[rev-vdW-DF2] loss of one H atom from adsorbed N2H4 to the Ru(0001) surface, leaving NH2NH* and H* (remark: this method missed its lab check): forward activation barrier from the adsorbed reactant = 0.86 eV, energy of the activated complex relative to the reactant in the gas phase = -0.87 eV
[optB88-vdW//rev-vdW-DF2] reaction Mo((CH3)3CN)2(N(CH3)2)2* → Mo((CH3)3CN)2(CH3NCH2)(N(CH3)2)* + H* on Mo(110) precovered with 3.4 N(CH3)2 per nm², surface cell area 1.75 nm² (remark: the same calculation in rev-vdW-DF2 missed its lab check on clean surfaces' barriers; the layer rearranges into a higher form than its reference, and a lower one may exist): forward activation barrier from the adsorbed reactant = 1.26 eV, energy of the activated complex relative to the reactant in the gas phase = 0.35 eV
[r2SCAN+rVV10//rev-vdW-DF2] the reaction H2* → 2 H* on Rh(111) precovered with 7.0 Cl per nm², 1.01 nm² cell (remark: the same calculation in rev-vdW-DF2 missed its lab check on clean surfaces' barriers; the slab's lower magnetic state isn't used): forward activation barrier from the adsorbed reactant = 0.06 eV, activation energy of the reverse reaction from the separately adsorbed products = 0.74 eV, energy of the activated complex relative to the reactant in the gas phase = 0.06 eV